Simulation summary

| compound | space group | functional | remark | energy per atom referenced to the P4/nmm atomic arrangement [meV atom⁻¹] |
|---|---|---|---|---|
| AlGaSnBi2 | No. 131 | AM05 | doubtful | -7.353 |